Simulation summary

Calculations on ZrP [Fm-3m] with DFT-LDA yield a DOS within ~0.2 eV of E_F of 0.452 states/eV per atom, a ⟨v_F⟩ of 7.881 10⁵ m/s, an intraband plasma frequency ω_p (isotropic average) of 6.614 eV and an orientation-averaged ρλ product of 9.445 10⁻¹⁶ Ω m².
With hybrid DFT (HSE06), we obtain for tetragonal ordered In0.5Al0.5Zr3 [P4/mmm, no. 123] a theoretical E_gap of 0.0 eV.
Calculations on Li2GaAlO4 [I-4] with r²SCAN+D3(BJ) yield a cell volume per atom of 10 A^3/atom.
With DFT (r2SCAN), we obtain for trigonal Fe1 S6 Sc5 [P-31m, no. 162] (remark: not the ground state) a C13 of 79.91 GPa, a C33 of 191.6 GPa, a C44 of 77.03 GPa, a highest spin moment of any atom of 2.850 μB, a polycrystalline Poisson's ratio ν (Hill average) of 0.255 and an isotropic aggregate V_P of 6.913 km s⁻¹.
Calculations on tetragonal Cl4 I2 Na2 Te1 [I4/m, no. 87] with DFT (r2SCAN) yield a cell volume per atom of 34 A^3/atom.
With GAM, we obtain for HfMoNiSi2 [I-4m2] a DOS within ~0.2 eV of E_F of 0.630 states/eV per atom.
Calculations on Ti8Si5C [I-4] with hybrid DFT (HSE06) yield a formation enthalpy of -0.7 eV/atom.
With N12, we obtain for hexagonal Ca1 Ge1 Rh3 Si1 [P-6m2, no. 187] a cell volume per atom of 16 A^3/atom.
Calculations on orthorhombic Al3 Rh1 [Cmcm, no. 63] with DFT (PBEsol) yield a compression modulus of 130 GPa.
Calculations on TiPtGe [P-62m] with hybrid DFT (HSE06) yield a theoretical E_gap of 0.0 eV.
With PET-MAD-S 1.6+D3(BJ) (machine-learned potential), we obtain for tetragonal ordered K0.5Na0.5MgP [P4mm, no. 99] a cell volume per atom of 23 A^3/atom.
With DD-r²SCANH, we obtain for rhombohedral As1 Be1 Cs2 P1 Rb2 [R3m, no. 160] (under biaxial strain of +1.5% in the (0001) plane) a theoretical minimum direct energy gap of 2.270 eV.